1. ordered In0.8Ga0.2P (#8), neutral native gallium interstitial, simulation box of 30 atoms: LDA (remark: doubtful) net spin moment of the cell 0.000 μB, largest spin moment on one atom 0.000 μB
2. ferroelectric NaNO2, neutral nitrogen vacancy defect, simulation box of 32 atoms: PBE net spin moment of the cell 1 μB, largest spin moment on one atom 0.421 μB
3. LiZnPS4 (I-4), Si substituting for P, 1 in 5: r2SCAN net spin moment of the cell 0.969 μB, largest spin moment on one atom 0.096 μB
4. O6 Pb2 Ti1 Zr1 (#99), substitutional aluminum impurity at the lead site, 1-in-6 replacement: r2SCAN net spin moment of the cell 1 μB, largest spin moment on one atom 0.271 μB
5. ScAl2N3 (P63mc), Hg substituting for Sc, 1 in 6: AM05 net spin moment of the cell 1 μB, largest spin moment on one atom 0.237 μB
6. Hf1 O4 Sn1 (#65), neutral tin vacancy defect, 24-atom supercell at +1.6% (100) epitaxial strain, {110} in tetragonal indexing: SCAN net spin moment of the cell 4 μB, largest spin moment on one atom 0.700 μB
7. Al2 Ga3 N6 Sc1 (#156), substitutional germanium impurity at the gallium site (site 1 of 3), 1-in-9 replacement: LDA (remark: doubtful: the moment doesn't fit the electron count, so bands are partly filled on this k-mesh) net spin moment of the cell 0.640 μB, largest spin moment on one atom 0.105 μB
8. cubic SrTiO3, substitutional vanadium impurity at the titanium site, 25% V doping: PW91+U net spin moment of the cell 1 μB, largest spin moment on one atom 0.714 μB